Within DFT (r2SCAN), cubic Co₄AgTi in F4̄3m, No. 216 (remark: doubtful) is found to have a density of 8.515 g/cm³, a mean distance to the nearest neighbour of 2.509 Å, a lattice constant a of 6.734 Å and a mean distance from the Ag site to its 16 nearest neighbours of 2.824 Å.